First-principles data

B20 PtAl (P2₁3) (uniaxially strained by +2.4% along [111]) was studied in MACE-MPA-0 (machine-learned potential), where its wavenumber of the lowest-lying optical phonon at the Brillouin zone centre (negative if imaginary) equals 82.34 1/cm.

Within MACE-MPA-0 (machine-learned potential), cubic Mn₂CoGe (F4̄3m) is found to have a wavenumber of the lowest-lying optical phonon at the Brillouin zone centre (negative if imaginary) of 206.9 1/cm.

trigonal HfTiSe₃Te (P3m1) was studied in r²SCAN+D3(BJ), where its wavenumber of the lowest-lying optical phonon at the Brillouin zone centre (negative if imaginary) equals 25.20 1/cm.

monoclinic In₂GaAlP₄ (Cm) (biaxially strained by -2.4% in the (100) plane) was studied in DFT-PBEsol, where its wavenumber of the lowest-lying optical phonon at the Brillouin zone centre (negative if imaginary) equals 54.78 1/cm.

Within DFT-PBEsol, tetragonal Nb₂Zn (I4/mcm) is found to have a wavenumber of the lowest-lying optical phonon at the Brillouin zone centre (negative if imaginary) of 102.8 1/cm.

rhombohedral MgCdZn₃S₅ (R3m) was studied in PET-OMat-S+D3(BJ) (machine-learned potential), where its wavenumber of the lowest-lying optical phonon at the Brillouin zone centre (negative if imaginary) equals 32.44 1/cm, its directionally averaged lattice thermal conductivity κ_L at 300 K equals 8.223 W/m·K, its phonon thermal conductivity κ_ph in the plane normal to c at 300 K equals 10.22 W/m·K, its c-axis lattice thermal conductivity at 300 K equals 4.235 W/m·K and its average lattice thermal conductivity of the isotopically pure crystal at 300 K equals 8.598 W/m·K.

orthorhombic ScAl₃N₄ (Amm2) (under 5 GPa pressure) was studied in DFT-PBEsol, where its wavenumber of the lowest-lying optical phonon at the Brillouin zone centre (negative if imaginary) equals 168.9 1/cm, its directionally averaged lattice thermal conductivity κ_L at 300 K equals 84.39 W/m·K and its average lattice thermal conductivity of the isotopically pure crystal at 300 K equals 84.46 W/m·K.

trigonal CaMg₂As₂O₈ (P3̄) was studied in MACE-MPA-0 (machine-learned potential), where its wavenumber of the lowest-lying optical phonon at the Brillouin zone centre (negative if imaginary) equals 63.80 1/cm.

Within SG4, tetragonal Ba₂HfS₂Se₂ (I4/mmm) (biaxially strained by +2.4% in the (001) plane) is found to have a wavenumber of the lowest-lying optical phonon at the Brillouin zone centre (negative if imaginary) of 42.94 1/cm.

Within HSE12s, SrNi2As2 (I4/mmm) (+3% biaxial strain in the (100) plane, other dimensions held) is found to have a wavenumber of the lowest-lying optical phonon at the Brillouin zone centre (negative if imaginary) of -42.23 1/cm.

Within DFT-r2SCAN, rhombohedral Pb₅S₃Se₂ (R3̄m) (uniaxially strained by -1.5% along [0001]) is found to have a wavenumber of the lowest-lying optical phonon at the Brillouin zone centre (negative if imaginary) of 21.84 1/cm.

Within DFT-r2SCAN, tetragonal HfZrGe₂O₈ (I4̄m2) (biaxially strained by +1.5% in the (100) plane) is found to have a wavenumber of the lowest-lying optical phonon at the Brillouin zone centre (negative if imaginary) of 129.3 1/cm, a one-third of the trace of the high-frequency dielectric tensor of 4.114 and a directionally averaged long-wavelength refractive index of 2.028.

rhombohedral MgSc₂ZrO₆ (R3) was studied in DFT-r2SCAN, where its wavenumber of the lowest-lying optical phonon at the Brillouin zone centre (negative if imaginary) equals 195.2 1/cm, its one-third of the trace of the high-frequency dielectric tensor equals 4.144, its directionally averaged long-wavelength refractive index equals 2.036 and its birefringence Δn (n_e − n_o) equals -0.066.

Within DFT-HSE06, orthorhombic KGaO₂ (Pna2₁) is found to have a wavenumber of the lowest-lying optical phonon at the Brillouin zone centre (negative if imaginary) of 64.96 1/cm.

tetragonal Fe₅NiGa₂ (I4/mmm) (biaxially strained by -3% in the (100) plane) was studied in DFT-PBEsol, where its wavenumber of the lowest-lying optical phonon at the Brillouin zone centre (negative if imaginary) equals 117.2 1/cm.

Within DFT-PBEsol, tetragonal BaMgSnSe₄ (P4/nbm) (cell parameters taken from BaMgTiSe₄) is found to have a wavenumber of the lowest-lying optical phonon at the Brillouin zone centre (negative if imaginary) of 31.50 1/cm, a one-third of the trace of the high-frequency dielectric tensor of 5.883, a directionally averaged long-wavelength refractive index of 2.425 and a birefringence Δn (n_e − n_o) of 0.099.